First-principles data

Calculations on FrAgS (Cmcm) with hybrid DFT (HSE06) yield a calculated smallest direct gap of 2.841 eV.
With hybrid DFT (HSE06), we obtain for the BaTlSb(10-10) surface (P63mc) (t_film = 16.7 Å) a calculated smallest direct gap of 0.852 eV.
With hybrid DFT (HSE06), we obtain for the ordered Ga0.6Al0.4As0.8Sb0.2(0 1 0) surface (Cm) (t_film = 4.1 Å) a calculated smallest direct gap of 2.395 eV.
With hybrid DFT (HSE06), we obtain for the Ba2ZnBi2(1 0 0) surface (Cmc21) (t_film = 7.3 Å) a calculated smallest direct gap of 0.878 eV.
Calculations on the SrLaAuSTe2(0 1 0) surface (Cmcm) (t_film = 21.6 Å) with HISS+SOC yield a calculated smallest direct gap of 1.413 eV.
Calculations on the K2TeBr4I2(0 0 1) surface (C2/m) (t_film = 19.3 Å) with HISS yield a calculated smallest direct gap of 2.852 eV.
With hybrid DFT (HSE06), we obtain for the (110) surface of Sr4CaO5 (I4/m) (22.6 Å film) a calculated smallest direct gap of 3.348 eV.
Calculations on KIrS2 (R3m) with HISS+SOC yield a calculated smallest direct gap of 3.032 eV.